According to r²SCAN+U+rVV10, CrPb2KBr8 (P2/m, #10) has an electron effective mass of 3.50 electron masses.
According to r²SCAN+rVV10, Ag3GdCl6 (C2, #5) has a calculated band gap of 2.55 eV.
At the r²SCAN+rVV10 level, Pb2Rb2Te3 (C2/c, #15) shows an electrons per atom (filled shells, Rb 4p) of 6.0, a band centre from the valence band top (filled shells, Rb 4p) of -11.72 eV, an electrons per atom (filled shells, Pb 6s) of 1.9, a band centre from the valence band top (filled shells, Pb 6s) of -7.89 eV, an electrons per atom (filled shells, Pb 6p) of 1.9 and an electrons per atom (filled shells, Te 5s) of 1.8.
At the r²SCAN level, WZrBaO6 (P-31c, #163) shows a hole mass (in the ab plane) of 1.3 m_e and a hole mass (along c) of 1.6 m_e.
According to r²SCAN, NBBF (C2, #5) has an electron mass (at 3° from the normal to the bc plane) of 0.55 m_e, an electron mass (at 3° from c) of 0.65 m_e and an electron mass (along b) of 0.66 m_e.
At the r²SCAN+rVV10 level, C13H9Cl2N5O2S (P-1) shows an electrons per atom (filled shells, N 2p) of 3.4, a band centre from the valence band top (filled shells, N 2p) of -4.73 eV, an electrons per atom (filled shells, S 3p) of 1.6, a band centre from the valence band top (filled shells, S 3p) of -7.42 eV, an electrons per atom (filled shells, Cl 3p) of 5.0 and a band centre from the valence band top (filled shells, Cl 3p) of -3.06 eV.
At the r²SCAN level, Ir5Pd (Cmmm) shows an absorption of a small sphere in water (400 to 700 nm) of 7.0 μm²/μm³ and an absorption of a small sphere in water (700 to 1350 nm) of 1.7 μm²/μm³.
According to r²SCAN+rVV10, Sr5P3H (P63/mcm) has a volume of 25.6 Å³ per atom.
According to r²SCAN+rVV10, C13H11ClO3 (P2_1, #4) has a shear modulus of 5.8 GPa, a Young's modulus of 15.0 GPa, a Poisson ratio of 0.30, a density of 1.55 g/cm³, a hydrostatic bulk modulus of 12.2 GPa and a universal anisotropy index of 2.6.
At the r²SCAN level, InPd2Sr5 (I4/mcm, #140) shows an absorption of a small sphere in water (400 to 700 nm) of 34 μm²/μm³ and an absorption of a small sphere in water (700 to 1350 nm) of 6.9 μm²/μm³.
According to r²SCAN, Al2Cu2Ba (I4/mmm, #139) has a quadrupole coupling size (Cu) of 7.31 MHz, a highest NQR line (Cu) of 3.65 MHz, a field gradient Vzz (Al) of -0.33 ×10²¹ V/m², a field gradient's asymmetry (Al) of 0.00, a quadrupole coupling size (Al) of 1.19 MHz and a highest NQR line (Al) of 0.356 MHz.
According to r²SCAN+rVV10, TcCuTlBr6 (P312, #149) has an electron mass (in the ab plane) of 2.9 m_e and an electron mass (along c) of 18 m_e.